Calculations on Nb₂Rh₃Pt₃ (Pmmm) with r2SCAN meta-GGA yield a Drude plasma energy ħΩ_p of 3.70 eV, a v_F,rms of 3.88 ×10⁵ m/s, a ρ_0λ product of 16.7 ×10⁻¹⁶ Ω m², a min. plasma freq. of 3.42 eV, a Drude plasma energy (maximum over directions) of 3.89 eV and a resistivity scaling figure of merit ρλ for the best axis of 15.4 ×10⁻¹⁶ Ω m².